Computed values

| formula | system | functional | remark | d_min(H_ads···F_surf), nonbonded [Å] | largest change in C-H bond length on adsorption [Å] |
|---|---|---|---|---|---|
| CH4 adsorbed on fluorinated α-Al2O3(1-102), with 8.2 terminal F and 8.2 bridging F per nm² | coverage 0.82 per nm², intact | r2SCAN+rVV10 | the surface is metastable, as it has a lower form | 2.53 | 0.001 |